Calculated properties

We ran transition-state theory on PBE0-D3(BJ) on the gas-phase reaction SiMe3(NHSiMe3) + H2O → SiMe2(NHSiMe3)(OH) + CH4 (remark: not checked against measurements; the barrier from the reactants' complex may be much higher) and found that its log10 of the rate per molecule in s⁻¹ at a co-reactant partial pressure of 100 Pa and 200 °C is -17.9, its log10 of the rate per molecule in s⁻¹ at a co-reactant partial pressure of 100 Pa and 300 °C is -14.5 and its log10 of the rate per molecule in s⁻¹ at a co-reactant partial pressure of 100 Pa and 400 °C is -12.1.
When the B_Si-O_N associate in β-Si₃N₄ (space group P6₃/m) (charge state 0, Cs symmetry) is calculated with DFT-r2SCAN, the average B–N bond length over 3 bonds to the defect B is 1.495 Å, the average O–Si bond length over 2 bonds to the defect O is 1.648 Å and the total spin magnetic moment is 0 Bohr magnetons.